Computed values

β-Si3N4(0001) with 6.0 surface NH2 and 6.0 surface NH species per square nanometre, reaction N-AlCl2* + NH3 + NH3 → N-AlCl(NH2)* + NH3·HCl (co-reactant's ligand exchange; following N-H* + AlCl3 → N-AlCl2* + HCl; the grafted Al is bonded to one N and two NH2 of the surface), cell cross-section 1.50 nm² parallel to the surface / RPBE//r2SCAN+rVV10 (remark: r2SCAN+rVV10 missed its lab check on barriers; other bonds change too; the saddle covers only part of the step) / energy barrier measured from an intermediate: 0.64 eV / transition state energy with respect to the isolated reactants: 0.27 eV / barrier for the back reaction out of an intermediate: 0.51 eV
the aqueous cleavage of the Si-O bond of SiH2(SiH3)-OH (a cluster model of silicon) by acid hydrolysis with H3O⁺, 3 further explicit waters, etchant at 1 mol/L, associative path / ωB97M-V/C-PCM//B3LYP-D4 (remark: this method missed its lab check; probably too high, as the hydronium must stay beside the bond) / ΔG‡ at 25 °C (maximum rise in G from the reactants or any prior minimum): 45.4 kJ/mol / decadic logarithm of the Eyring–Polanyi rate per bond in s⁻¹ at 25 °C with etchant at 1 mol dm⁻³: 4.8